With r²SCAN, we obtain for the point defect Ge_Si× in Co₃GeSi₂Ti₃ [P31m, no. 157] (27 atoms per supercell) an average outward movement of the atoms coordinating the defect site of 0.036 Å and a maximum displacement of a host atom from its unrelaxed position of 0.055 Å.
With GGA-PBEsol, we obtain for a (111)-oriented surface of fluorite-type cobalt disilicide (t_film = 18.4 Å) a WF of 5.15 eV. In the lab, CoSi2 (Fm-3m) shows a work function of 4.4 eV (approximate mid-value of reported values).
With GGA-PBEsol, we obtain for a (010)-oriented surface of molybdenum diphosphide [Cmc2₁, no. 36] (t_film = 11.1 Å) a WF of 4.84 eV.
Calculations on the (010) surface of MgCd2SeTe2 [Cm] (4.5 Å film) with r²SCAN yield a calculated electronic band gap of 2.71 eV.
Calculations on the (001) surface of α-cristobalite GeO2 [P41212] (9.1 Å film) with revPBE+D3 yield an E_vac − E_CBM of 5.97 eV.
Calculations on the point defect Ga_Si (5-fold site) in LaRhSi₃ [I4mm, no. 107] (on 1 of 15 sublattice sites) with PET-OMat-S (machine-learned potential) yield a substitution energy of 0.15 eV.
With r²SCAN, we obtain for a (101̄0)-oriented surface of hexagonal zinc(II) sulfide (t_film = 13.1 Å) (remark: doubtful: it includes the strain energy of another functional's geometry) a surface formation energy of 0.50 J m-2.
Calculations on an isolated sheet of tantalum(IV) selenide [P6₃/mmc, no. 194] (2 layers thick) with r²SCAN+rVV10 yield a N(E) within ~0.2 eV of EF of 0.769 states/eV per atom.
Calculations on the point defect V_Cr× in CrNaSe₂ [R3̄m, no. 166] (28-atom supercell, referenced to the pure elements) with GGA-PBEsol yield a formation energy E_f of 2.67 eV.
With GGA-PBEsol, we obtain for the point defect V_O× (4-fold site) in lutetium orthoniobate [P2/c, no. 13] (24-atom supercell, referenced to the pure elements) a formation energy E_f of 5.75 eV.
With GGA-PBE, we obtain for the point defect Cuᵢ× in ordered In₀.₅Al₀.₅N [P3m1, no. 156] (36 atoms per supercell) a calculated largest Eg near the Fermi energy of 0.725 eV and a calculated E_gap (HOMO-LUMO) of 0.000 eV. When In0.5Al0.5N (alloy, wurtzite, P63mc) is measured, the optical gap is 2.56 eV (film, sputtered on sapphire, degenerate n-type 10^20-10^21 cm-3, Burstein-Moss shifted).
Calculations on the point defect V_P× in As₂GaIn₂P [P3m1, no. 156] (24-atom supercell, referenced to the pure elements) with GGA-PBEsol yield a formation energy E_f of 2.25 eV.
Calculations on a sheet of 1T-HfS2 [P-3m1] (1 layer) with DFT-LDA yield an ionization potential (IP) of 6.49 eV.
Calculations on an isolated sheet of ordered SnS₁.₅Se₀.₅ [Cm, no. 8] (2 layers thick) with MS2 yield a calculated direct gap Eg,dir of 1.379 eV.
Calculations on I₈MgPb₃ [P2/m, no. 10] with revPBE+D3(BJ) yield a harmonic mean of the directional hole effective masses of 1.179 m0.
With GGA-PBE, we obtain for the point defect V_Ge× in Fe₃Ge [Pm3̄m, no. 221] (32 atoms per supercell) a N(E) within ~0.4 eV of EF of 0.723 states/eV per atom, a spin polarisation in the vicinity of the Fermi level of -38.77 %, a net spin magnetization integrated over the cell of 54.09 μB and a maximum local spin moment of 2.351 μB.